Formula & Case & Method & Remark & Result \\
\hline
α-cristobalite SiO2(101) slab bearing 4.9 single silanols (≡Si-OH) per square nanometer of surface & band of the Mo-O stretch of O bonded to Mo and Si (mixed with the Si-O stretch of O bonded to Mo and Si; one mode per cell) at the reacting site after the step O-MoCl4* + H2O → O-MoCl3(OH)* + HCl (earlier: MoCl5 binds at O-H and loses Cl as HCl), simulation cell of 1.6 nm² & r²SCAN+rVV10 & such values missed their lab check in r2SCAN+rVV10; the product may have lower forms & wave number (harmonic) 977 cm-1; harmonic wavenumber ν̃ of the deuterated analogue (D instead of H) 981 cm-1 \\
(2×1)-reconstructed Si(100) surface with each dimer atom capped by a single H & band of the C-H stretch of CH2 bonded to C and N (the higher in wavenumber of 2 such; one mode per cell) at the reacting site after the step Si-H* + Hf(NEtMe)4 → Si-NEtMe* + HfH(NEtMe)3, simulation cell of 1.2 nm² & rev-vdW-DF2 & the product may have lower forms & wave number (harmonic) 2909 cm-1 \\